Hf$_4$TeS (space group #187), P$\bar{6}$m2 configuration, 50% heteroatomic pairs by DFT-PBEsol -> near-Fermi-level density of states (DOS, window half-width ≈ 0.4 eV) 0.443 states/eV per atom, E − E(P$\bar{6}$m2 order, 0% unlike pairs) 47.20 meV/atom
Sn$_9$Si$_7$ (space group #156), -1.5% equibiaxial strain in (0001) by DFT-PBEsol -> near-Fermi-level density of states (DOS, window half-width ≈ 0.4 eV) 0.201 states/eV per atom, strain energy per atom 4.452 meV/atom, direction-averaged in-plane stress σ$_{ip}$ (positive for tension) -1.744 GPa
MnRu$_4$Pb$_3$ (space group #139) by HISS -> near-Fermi-level density of states (DOS, window half-width ≈ 0.4 eV) 0.306 states/eV per atom, highest spin magnetic moment among all atomic sites 4.460 μ_B
Pt$_3$Ni$_2$CuAl$_6$ (space group #65) by LAK -> near-Fermi-level density of states (DOS, window half-width ≈ 0.4 eV) 0.341 states/eV per atom
Mo$_6$C$_5$ (space group #12), with the lattice vectors of Nb$_6$C$_5$ by optB86b-vdW -> near-Fermi-level density of states (DOS, window half-width ≈ 0.4 eV) 0.625 states/eV per atom
VPtSe2Te2 (space group Cm), spins parallel by HSE06+D3(BJ) -> near-Fermi-level density of states (DOS, window half-width ≈ 0.4 eV) 0.204 states/eV per atom, DOS spin polarization near E$_F$ 11.09 %, highest spin magnetic moment among all atomic sites 1.337 μ_B
HfMo$_3$V$_2$N$_6$ (space group #156) by SG4 -> near-Fermi-level density of states (DOS, window half-width ≈ 0.4 eV) 0.446 states/eV per atom
BaY$_2$Se$_3$ (space group #164), P3m1 configuration, 33% heteroatomic pairs by TM -> near-Fermi-level density of states (DOS, window half-width ≈ 0.4 eV) 0.446 states/eV per atom
orthorhombic TaCuTe5 (space group Cmcm, #63) by r2SCAN+rVV10 (remark: doubtful) -> near-Fermi-level density of states (DOS, window half-width ≈ 0.4 eV) 0.392 states/eV per atom
orthorhombic Au3RuF7 (space group Imm2, #44) by DFT-PBEsol -> near-Fermi-level density of states (DOS, window half-width ≈ 0.4 eV) 0.535 states/eV per atom, DOS spin polarization near E$_F$ -28.72 %, highest spin magnetic moment among all atomic sites 1.419 μ_B
Hf$_2$TaCo$_9$ (space group #166), +1.5% equibiaxial strain in (0001) by rMS-RPBEl -> near-Fermi-level density of states (DOS, window half-width ≈ 0.4 eV) 1.376 states/eV per atom
NbCo5 (space group Cmmm), no spin by MS-PBEl -> near-Fermi-level density of states (DOS, window half-width ≈ 0.4 eV) 1.207 states/eV per atom
BaPdGa (space group #14), with the lattice vectors of CaPdGa by r2SCAN+SOC -> near-Fermi-level density of states (DOS, window half-width ≈ 0.4 eV) 0.503 states/eV per atom
TaNb$_5$C$_6$ (space group #38), with the lattice vectors of TaNb$_5$N$_6$ by optB88-vdW -> near-Fermi-level density of states (DOS, window half-width ≈ 0.4 eV) 0.708 states/eV per atom
MgSiB$_4$ (space group #191) by DFT-r2SCAN -> near-Fermi-level density of states (DOS, window half-width ≈ 0.4 eV) 0.146 states/eV per atom
Ti$_2$Ta$_2$CoAl$_7$ (space group #44) by DFT-r2SCAN -> near-Fermi-level density of states (DOS, window half-width ≈ 0.4 eV) 0.496 states/eV per atom, DOS spin polarization near E$_F$ -9.93 %, highest spin magnetic moment among all atomic sites 1.464 μ_B
Cr$_2$TaNbC$_4$ (space group #166), R$\bar{3}$m configuration, 40% heteroatomic pairs by DFT-r2SCAN -> near-Fermi-level density of states (DOS, window half-width ≈ 0.4 eV) 0.344 states/eV per atom, DOS spin polarization near E$_F$ 31.03 %, highest spin magnetic moment among all atomic sites 2.250 μ_B
Y2ScZn6Al6 (space group Fmmm) by r2SCAN+rVV10 -> near-Fermi-level density of states (DOS, window half-width ≈ 0.4 eV) 0.259 states/eV per atom
ZrNbMo$_2$N$_4$ (space group #164) by DFT-r2SCAN (remark: doubtful: the average over energy may be far from the value at the Fermi level itself, and can even change the other way) -> near-Fermi-level density of states (DOS, window half-width ≈ 0.4 eV) 0.482 states/eV per atom
Cd$_2$N (space group #60) by DFT-HSE06 -> near-Fermi-level density of states (DOS, window half-width ≈ 0.4 eV) 0.278 states/eV per atom
V$_6$CrGe (space group #143) by DFT-r2SCAN -> near-Fermi-level density of states (DOS, window half-width ≈ 0.4 eV) 0.966 states/eV per atom, energy difference ΔE with respect to the Pm$\bar{3}$ ordered configuration -12.34 meV/atom
NiAs-type IrSn (space group #194) by SCAN -> near-Fermi-level density of states (DOS, window half-width ≈ 0.4 eV) 0.418 states/eV per atom
B7N5P2 (space group R3m) by DFT-r2SCAN -> near-Fermi-level density of states (DOS, window half-width ≈ 0.4 eV) 0.047 states/eV per atom
TiSn$_3$SSe$_7$ (space group #6), -1.6% equibiaxial strain in (001) by r2SCAN+rVV10 -> near-Fermi-level density of states (DOS, window half-width ≈ 0.4 eV) 0.258 states/eV per atom, strain energy per atom 4.983 meV/atom, direction-averaged in-plane stress σ$_{ip}$ (positive for tension) -2.070 GPa